1. diamond (C), substitutional Cl atom (Cl_{C}), net spin moment: 2 μB for charge +1, 3 μB for charge 0: HISS + one-dimensional multiphonon theory with HSE06 coupling (remark: the spin is unsure; from an extrapolated curve; other routes probably dominate; such values missed their lab check badly, and real capture can be far faster) direct MPE electron capture cross section at 300 K (initial charge +1) 1.2e-22 cm²
2. tetragonal SrTiO3 (I4/mcm), Zn dopant on a Ti site (Zn_{Ti}), net spin moment: 1 μB for charge -1, 0 μB for charge -2: HSE06 + one-dimensional multiphonon theory (remark: one charge is never the lowest (negative U); depends on the cell's size; may include a distortion of the host itself; such values missed their lab check badly, and real capture can be far faster) direct MPE electron capture cross section at 300 K (initial charge -1) 2e-21 cm², direct MPE electron capture cross section at 150 K (initial charge -1) 1.6e-22 cm², direct MPE electron capture cross section at 450 K (initial charge -1) 1.4e-20 cm², electron capture coefficient C_n at 300 K by direct multiphonon capture, initial charge state -1 2.3e-14 cm³/s, E_σ for electron capture near 300 K, initial charge state q = -1 0.12 eV